CoFe (100) (space group Cmmm, No. 65), film thickness 8.5 Å by DFT (r2SCAN) → density of states N(E) averaged over approximately E<sub>F</sub> ± 0.2 eV 0.510 states/eV per atom, spin polarisation in the vicinity of the Fermi level -54.23 %, maximum local spin moment 3.196 μB
Ti<sub>3</sub>CN<sub>2</sub> (100) (space group C2/m, No. 12), film thickness 13.5 Å by DFT-LDA → density of states N(E) averaged over approximately E<sub>F</sub> ± 0.2 eV 0.356 states/eV per atom
WMoSi4 (space group Cmmm), (010) surface, 15.7 Å film by DFT (PBE) → density of states N(E) averaged over approximately E<sub>F</sub> ± 0.2 eV 0.327 states/eV per atom
ZrTiN<sub>2</sub> (space group P4/mmm, No. 123) by WC → density of states N(E) averaged over approximately E<sub>F</sub> ± 0.2 eV 0.402 states/eV per atom, average v<sub>F</sub> 7.559 10⁵ m/s
Ti<sub>2</sub>HfCN<sub>2</sub> (110) (space group I4/mmm, No. 139), film thickness 6.6 Å by DFT (r2SCAN) → density of states N(E) averaged over approximately E<sub>F</sub> ± 0.2 eV 0.273 states/eV per atom
AgCuIn<sub>4</sub> (110) (space group Cmme, No. 67), film thickness 9.4 Å by optB88-vdW → density of states N(E) averaged over approximately E<sub>F</sub> ± 0.2 eV 0.419 states/eV per atom
MoP (space group P-6m2), (11-20) surface, 9.7 Å film by RPBE → density of states N(E) averaged over approximately E<sub>F</sub> ± 0.2 eV 0.885 states/eV per atom
Pt<sub>2</sub>Si (100) (space group I4/mmm, No. 139), film thickness 5.9 Å by DFT (PBEsol) (remark: doubtful) → density of states N(E) averaged over approximately E<sub>F</sub> ± 0.2 eV 0.380 states/eV per atom
TaNb<sub>2</sub>C<sub>3</sub> (001) (space group Immm, No. 71), film thickness 9.5 Å by DFT (PBEsol) → density of states N(E) averaged over approximately E<sub>F</sub> ± 0.2 eV 0.379 states/eV per atom
Fe<sub>2</sub>CoNi (001) (space group Cmcm, No. 63), film thickness 8.1 Å by DFT (PBEsol) → density of states N(E) averaged over approximately E<sub>F</sub> ± 0.2 eV 0.832 states/eV per atom, spin polarisation in the vicinity of the Fermi level -54.16 %, maximum local spin moment 2.880 μB
PdTa<sub>2</sub>S<sub>2</sub>Se<sub>4</sub> (space group Cm, No. 8), 2D sheet, 1-layer by PBE+D3(BJ) → density of states N(E) averaged over approximately E<sub>F</sub> ± 0.2 eV 0.148 states/eV per atom
LiMg<sub>2</sub>Sn (010) (space group Cm, No. 8), film thickness 8.3 Å by DFT (PBE) → density of states N(E) averaged over approximately E<sub>F</sub> ± 0.2 eV 0.219 states/eV per atom
W<sub>3</sub>Mo<sub>2</sub>, (100) thin film, approximately 13 Å thick, {211} in cubic notation, with niobium replacing the outermost tungsten by r2SCAN+rVV10 → density of states N(E) averaged over approximately E<sub>F</sub> ± 0.2 eV 0.706 states/eV per atom
AgCu<sub>2</sub>AuSn<sub>2</sub> (space group I4mm, No. 107) by PBE+D3(BJ) → density of states N(E) averaged over approximately E<sub>F</sub> ± 0.2 eV 0.311 states/eV per atom
CsCl-type MgPd (110) (space group Pm-3m, No. 221), film thickness 4.5 Å by DFT (PBEsol) → density of states N(E) averaged over approximately E<sub>F</sub> ± 0.2 eV 0.330 states/eV per atom
HfTiC<sub>2</sub> (space group P4/mmm, No. 123) by DFT (PBE) → density of states N(E) averaged over approximately E<sub>F</sub> ± 0.2 eV 0.148 states/eV per atom
IrPtSi<sub>2</sub> (010) (space group P2<sub>1</sub>/m, No. 11), film thickness 3.5 Å by PW91 → density of states N(E) averaged over approximately E<sub>F</sub> ± 0.2 eV 0.507 states/eV per atom
ZrNbZn<sub>2</sub> (space group Amm2, No. 38) by DFT (r2SCAN) → density of states N(E) averaged over approximately E<sub>F</sub> ± 0.2 eV 0.973 states/eV per atom, average v<sub>F</sub> 3.038 10⁵ m/s
ScVSi<sub>4</sub> (110) (space group F222, No. 22), film thickness 4.2 Å by DFT (PBE) → density of states N(E) averaged over approximately E<sub>F</sub> ± 0.2 eV 0.593 states/eV per atom
WPb<sub>2</sub> (0001) (space group P6<sub>2</sub>22, No. 180), film thickness 7.6 Å by DFT (PBE) → density of states N(E) averaged over approximately E<sub>F</sub> ± 0.2 eV 1.193 states/eV per atom
PdGa<sub>2</sub>Al<sub>2</sub>Ge (11-20) (space group R3m, No. 160), film thickness 4.3 Å by DFT (PBE) → density of states N(E) averaged over approximately E<sub>F</sub> ± 0.2 eV 0.371 states/eV per atom
MoGeC2 (space group P3m1), (11-20) surface, 6.4 Å film by DFT (PBEsol) → density of states N(E) averaged over approximately E<sub>F</sub> ± 0.2 eV 0.313 states/eV per atom
NiPt, (100) thin film, approximately 9 Å thick, {111} in cubic notation, with copper replacing the outermost platinum by BLYP → density of states N(E) averaged over approximately E<sub>F</sub> ± 0.2 eV 1.308 states/eV per atom, spin polarisation in the vicinity of the Fermi level -63.98 %, maximum local spin moment 0.699 μB
Ta<sub>3</sub>CN<sub>2</sub> (010) (space group Amm2, No. 38), film thickness 9.2 Å by DFT (r2SCAN) → density of states N(E) averaged over approximately E<sub>F</sub> ± 0.2 eV 0.415 states/eV per atom